| Compound | Space group | Case | Functional | Remark | Result |
|---|---|---|---|---|---|
| amorphous In-Ga-Zn-O (In:Ga:Zn = 4:1:1) | - | In atom (bonded to 6 O; 3.65 Å from the defect) at an O vacancy holding one H (charge -1; as H on metal; the missing O was bonded to 2 In and 2 Ga; nearest metals Ga at 1.8 Å, Ga at 2.2 Å, In at 2.3 Å, In at 2.3 Å and Ga at 3.4 Å) | HSE06 on r²SCAN geometries | such values missed their lab check, which had only other elements; a learned potential made the glass; the structure isn't a minimum in HSE06; it may ionize in a larger cell; metals trap two of the electrons, and in HSE06 such forms are almost never as stable as charge +1; the sign means little, as η is near 1 | C_Q (e²qQ/h) of ¹¹⁵In 209 MHz |
| CaZrO3 perovskite | - | (001) film at +3% biaxial strain, space group Cc, pseudocubic axes a ≤ b, single domain at 0 K and fixed strain | DFT-PBEsol | not checked against measurements | smallest principal static dielectric constant εs,min 21.9; median eigenvalue of the static permittivity tensor εs 25.1; largest eigenvalue of the static dielectric tensor 28.9 |
| SrTiO3 perovskite containing 1 titanium vacancy and 2 oxygen vacancies per 4 formula units | - | lowest arrangement found, stress-free, space group P1 | r²SCAN+rVV10 | not checked against measurements | relative contribution of O orbitals to the VB edge 0.90; relative contribution of Ti orbitals to the VB edge 0.07; Ti-projected weight of the conduction band edge 0.93; O-projected weight of the conduction band edge 0.05 |
| YCoGe2 | Cmcm | r2SCAN structure, axes c < a < b | DFT-r2SCAN | - | Fermi velocity averaged over the Fermi surface 5.97 ×10⁵ m/s |
| amorphous HfO2 with an initial OH coverage of 6.7 nm⁻², after substitution of 5.0 OH/nm² by Cl | - | reaction OH(surface) + 1/2 Cl2(g) → Cl(surface) + 1/2 O2(g) + 1/2 H2(g), 1.20 nm² cell | r²SCAN+rVV10 | not checked against measurements; a rebuilt layer, which a real surface needn't reach; one patch of a glass that a learned potential made | average reaction energy from zero to this coverage 1.27 eV |
| amorphous In-Ga-Zn oxide (In:Ga:Zn = 3:1:2) | - | 36 In atoms, defect-free, quenched sample 1 | HSE06 on r²SCAN geometries | such values missed their lab check, which had only other elements; a learned potential made the glass | average magnitude of the ¹¹⁵In quadrupole coupling constant C_Q over all In atoms 227 MHz; average absolute nuclear quadrupole coupling constant (C_Q) of ¹¹⁵In for the 19 sites with 5-fold oxygen coordination 237 MHz; average absolute nuclear quadrupole coupling constant (C_Q) of ¹¹⁵In for the 15 sites with 6-fold oxygen coordination 205 MHz |
| an isolated pair of neutral He and Ne atoms | - | lowest electronic state found, relative to the separate atoms | scalar-relativistic ωB97M-V | the same calculation in r2SCAN missed its lab check on noble gases' repulsion below 80 eV | interaction energy at a separation of 0.05 Å 4237.9 eV; interaction energy at a separation of 0.07 Å 2733.2 eV; interaction energy at a separation of 0.1 Å 1661.7 eV; interaction energy at a separation of 0.125 Å 1185.9 eV; interaction energy at a separation of 0.15 Å 880.5 eV; interaction energy at a separation of 0.2 Å 521.3 eV |
| gaseous Co(SiH3)(CO) | - | name: carbonyl(silyl)cobalt | ωB97M-V//ωB97X-D3(BJ) | not checked against measurements; the double hybrid and the other functionals disagree; spin-contaminated | negative-ion vertical detachment energy 1.69 eV |
| reaction Al(CH3CH(CH2)CH3)3(g) + Ir(acac)(CO)2(g) → IrAl(s) + CH3C(O)CHCCH2(g) + 2 CH3C(CH2)CH3(g) + CH3CCH(g) + 3 CO(g) + 4 H2(g) | - | acac: acetylacetonate | rev-vdW-DF2 | this method missed its lab check, putting depositions too far uphill | electronic energy change of the reaction, ΔE 7.56 eV; ΔG_rxn (200 °C, each gas at 1 bar) 0.01 eV; ΔG_rxn (300 °C, each gas at 1 bar) -1.30 eV; ΔG_rxn (400 °C, each gas at 1 bar) -2.62 eV |
| CO* on C-precovered Mo(110), 5.3 C nm⁻² | - | 1.12 nm² cell | optB88-vdW//rev-vdW-DF2 | the same calculation in rev-vdW-DF2 missed its lab check on clean surfaces; the surface itself rearranges; the layer has a lower arrangement that the search missed | surface binding energy of the adsorbate, Eb (negative if bound) -2.21 eV; shift in adsorption energy vs. the clean surface (positive if weaker) -0.31 eV |
| cubic diamond (carbon) | - | substitutional silver (AgC) | DFT-r2SCAN | this charge state isn't settled | closest silver–carbon distance, charge state +1 1.88 angstrom; off-center distance of the Ag dopant, charge state +1 0.05 angstrom |
| H/Si(110) surface, H-covered everywhere but the reaction site | - | reaction AlCl3(g) → AlCl2* + Cl* (dissociative adsorption) at two bonded surface atoms (bare Si and bare Si), 1.25 nm² cell | r²SCAN+rVV10 | the saddle covers only a later part of the step | zero-point vibrational correction to Ea, from the start of the path -0.01 eV; zero-point energy correction to the transition-state energy relative to the separated reactants 0.04 eV |
| amorphous InGaZnO4 | - | O atom (bonded to 3 In and 1 Ga; 2.85 Å from the defect) at interstitial H (charge -1; as a hydroxyl; nearest metals Ga at 2.6 Å, Zn at 2.6 Å, Zn at 2.8 Å, In at 2.9 Å and In at 3.1 Å) | DFT-r2SCAN | not checked against measurements; a learned potential made the glass; metals trap two of the electrons, and in HSE06 such forms are almost never as stable as charge +1; without the cell's charged background, about 0.2 eV higher per unit of positive charge; with the core hole its sign may differ | initial-state O 1s core-level binding energy shift relative to the O average in the defect-free film 0.01 eV; change in the atom's initial-state O 1s binding energy on introducing the defect 0.12 eV |
| an adatom of Ag on free-standing monolayer 1T-SnS2 | - | - | DFT-HSE06 | - | favored charge state with the Fermi energy at the gap centre 1 e; upper end of the range of stable charges 1 e; stable charge state, min. 0.00 e |
| amorphous Ga2O3 | - | O atom (bonded to 3 Ga at 1.85 to 1.97 Å), defect-free, quenched sample 3 | LAK on r²SCAN geometries | such values missed their lab check; a learned potential made the glass | ¹⁷O QCC (C_Q) 5.64 MHz |
| C-doped InP (F-43m, 6.1×10²⁰ cm⁻³, 3.12% of P sites substituted) | - | periodic array of neutral dopants, at the undoped r2SCAN+rVV10 lattice, no spin-orbit coupling | LAK on r²SCAN geometries | not checked against measurements | scattering potential of the dopant for valence band holes (product of cell volume and r.m.s. matrix element, wave vector change 0.53 Å⁻¹, 0.23 eV from the band edge) 33 eV Å³ |
| e + SiHF2Br → F + SiHFBr+ + 2e (dissociative ionization, gas phase) | - | - | r²SCAN-D4//ωB97X-D3(BJ) | not checked against measurements | thermochemical threshold at 0 K 14.65 eV |
| monoclinic P21/c phase of ZrO2 with 6.25 cat.% Sn and an uncompensated O-vacancy site fraction of 1.56% | - | stress-free, one quasi-random Zr30Sn2O63 cell | r²SCAN+rVV10 | - | Sn effective coordination number 5.5; mean bond length around Sn 2.174 angstrom; Zr effective coordination number 6.6; mean bond length around Zr 2.139 angstrom; O effective coordination number 3.4; mean bond length around O 2.140 angstrom |
| gas-phase negative ion formation via e⁻ + ZrH2Cl → ZrHCl + H⁻ | - | - | r²SCAN-D4//ωB97X-D3(BJ) | not checked against measurements; a structure keeps a stray imaginary mode | thermochemical threshold at 0 K 2.32 eV |
| elemental tantalum (Ta) | P4_2/mnm, No. 136 | cobalt interstitial (Co(i)) | DFT-r2SCAN | not checked against measurements | Co defect formation energy (reference: elemental bulk Co) 1.44 eV |
| SiMe2(NMe2)2 adsorbed on bare anatase TiO2(101) | - | coverage 0.86 per nm², intact | r²SCAN+rVV10 | not checked against measurements | adsorption energy, negative when adsorption is favourable -1.56 eV |
| CH2NH(ads) → CHNH(ads) + H(ads) on the Ir(111) surface | - | - | rev-vdW-DF2 | the saddle has no imaginary mode on a rigid slab | C-H bond length in the transition state (breaking bond) 1.30 angstrom; Bader charge on the adsorbate in the transition state (net) -0.23 e; zero-point energy correction to the forward activation energy -0.15 eV |
| transition state of the gas-phase oxidative addition Ir(Me-amd)(CO)2 + SiH4 → IrH(Me-amd)(SiH3)(CO)2 | - | singlet path; Me-amd: N,N'-dimethylacetamidinate | ωB97X-D3(BJ) | - | modulus of the imaginary frequency ω‡ 179 1/cm; Σq_Hirshfeld (atoms of reactant 1) 0.03 e |
| copper (Cu) | Fm-3m, No. 225 | substitutional sulfur (SCu), 108-site supercell | DFT-r2SCAN | not checked against measurements | site preference energy over interstitial S (positive when the interstitial is less stable, any replaced atom going to the bulk) 2.01 eV |